| Formula | Case | Theory | Remark | (0/2-) CTL below the CBM [eV] | (0/-) CTL below the CBM [eV] | (-/2-) CTL below the CBM [eV] |
|---|---|---|---|---|---|---|
| molecular O2 at an interstitial site in a-InGaZnO4 with a reduced density of 5.24 g/cm³ | mean over sites next to voids | DD-PBE0 | a learned potential made the glass; not checked against measurements, and a related check on crystals missed | 0.84 | 0.80 | 0.86 |